Simulation summary

r²SCAN gives Ag₃GeS₄ in Pmn2₁ (ε_[001] = +2%, uniaxial) an optical reflectance for 589 nm light of 13.36 %, a refractive index at 589 nm of 2.130, a k at 589 nm of 0.191, a refractive index at 193 nm of 2.257 and a k at 193 nm of 1.395. PBEsol gives Hf3GeO in Cmcm (+2.4% uniaxial strain along [100], other dimensions held) an optical reflectance for 589 nm light of 49.40 %, a refractive index at 589 nm of 3.075, a k at 589 nm of 2.775, a refractive index at 193 nm of 1.771 and a k at 193 nm of 1.947. r²SCAN predicts that ordered Ag₂Te₀.₅Se₂.₅ in I4/m has an optical reflectance for 589 nm light of 53.18 %, a refractive index at 589 nm of 2.934, a k at 589 nm of 3.097, a refractive index at 193 nm of 1.111 and a k at 193 nm of 1.590. rSCAN predicts that MgVO3 in Cmcm (-3% biaxial strain in the (010) plane, other dimensions held) has an optical reflectance for 589 nm light of 15.76 %, a refractive index at 589 nm of 2.291, a k at 589 nm of 0.221, a refractive index at 193 nm of 1.939 and a k at 193 nm of 1.056.